* Mn2CoAlC (P4/mmm): DFT (r2SCAN) average volume per atom 11.7 A^3/atom
* InAl$_2$As$_3$ (Cmc2$_1$, orthorhombic): r²SCAN+rVV10 compression modulus 71 GPa
* CuAsTe(100) slab (Pnma, orthorhombic), sites: 1: RPA, on RPBE's structures ΔE_H* (RPA) 0.89 eV
* BiScO$_4$ (P2/c, monoclinic), Sc-site Mg: derived from HSE06, and from the study of a defect (r²SCAN, against HSE06's band edges) energy separation between the dopant's acceptor level and the closer band edge 1.06 eV
* Ta4NiRuC (F-43m): DFT (r2SCAN) compression modulus 257 GPa
* copper(I) perrhenate (P$\bar{3}$, trigonal): r²SCAN+U+rVV10 mass density 5.12 g/cm^3, energy relative to competing phases 80 meV/atom [observed: CuReO4 (phase not stated): density 5.7 g/cm³]
* Ir$_4$GeSb$_3$(001) slab (P2$_1$/m, monoclinic): DFT (r2SCAN) electron work function 4.77 eV
* Cr$_4$HO$_6$ (R3, rhombohedral): r²SCAN+U mass density 5.16 g/cm^3
* Al$_3$H$_6$B$_2$C$_3$P$_5$O$_{20}$ (P2$_1$, monoclinic): hybrid DFT (HSE06) computed band gap 6.72 eV
* Ca$_6$(BrO)$_2$(O$_2$)$_5$ (P$\bar{1}$, triclinic): r²SCAN+rVV10 mass density 3.44 g/cm^3, energy relative to competing phases 23 meV/atom, crystal binding energy relative to isolated atoms 4.51 eV per atom
* Li$_2$BiSbSe$_4$ (R$\bar{3}$m, rhombohedral): r²SCAN+rVV10 compression modulus 44 GPa
* CoGa$_5$(BO$_3$)$_6$ (P321, trigonal): DFT (r2SCAN) magnetic moment 0.00 μB/atom